Simulation summary

Within LDA (VWN), the (110) surface of Rh2AgSi (P4/mmm) (8.1 Å film) is found to have a density of states N(E) averaged over approximately E$_F$ ± 0.2 eV of 0.758 states/eV per atom.
an YAgS$_2$(100) slab (C2) (16.6 Å film) was studied in PBEsol, where its surface energy σ equals 0.6 J/m^2.